Computed values

crystal, space group, system, method, remark, result
Ti₃Pb, No. 194, -, LDA, -, density of states within about 0.2 eV of the Fermi level 1.128 states/eV per atom
ordered Ta₀.₅Nb₀.₅Pt, No. 12, "under biaxial strain of +2.4% in the (001) plane, other dimensions fixed", PET-MAD-S 1.6 (machine-learned potential), -, lowest optical phonon at the zone centre (negative if imaginary) 59.63 cm⁻¹
Be₅Hf, No. 191, -, r2SCAN, without LO-TO splitting, highest zone-center phonon frequency 732 cm-1
BaIrAsO₆, No. 149, -, PBEsol, -, elastic constant C44 35.39 GPa; largest spin moment on one atom 0.885 μB; Poisson's ratio (Hill average) 0.324; longitudinal speed of sound in a polycrystal 5.026 km/s; transverse speed of sound in a polycrystal 2.563 km/s; elastic Debye temperature 352.1 K
Ga₂Al₄N₅P, No. 156, -, PET-OMat-S (machine-learned potential), without LO-TO splitting, highest zone-center phonon frequency 795 cm-1
Cd3Zn3S2Te4, Cm, -, evGW0@r²SCAN, -, calculated smallest direct gap 1.296 eV
CdIn₂GeSbAs₃, No. 8, -0.75% axial strain in the [010] direction, PBEsol+D3(BJ), -, calculated band gap 0.0 eV
ordered In₀.₈Al₀.₂As₀.₆Sb₀.₄, No. 160, -, r²SCAN+rVV10+SOC, doubtful: it includes the strain energy of another functional's geometry, formation energy -0.3 eV/atom
LiBaBi, P4/nmm, -, HSE06, -, density 6.010 g/cm³; mean distance to the nearest neighbour 3.158 Å; lattice constant a 5.029 Å; lattice constant c 7.720 Å; mean distance from the Bi site to its 4 nearest neighbours 2.995 Å
ordered Cd₀.₂₅Hg₀.₂₅Zn₀.₅S, No. 160, -, rSCAN, -, calculated smallest direct gap 1.036 eV
TiWSi, No. 129, -, HISS, without LO-TO splitting, highest zone-center phonon frequency 421 cm-1
SnPt3S8, C2/m, -, r²SCAN+D3(BJ), -, volume 20 Å³/atom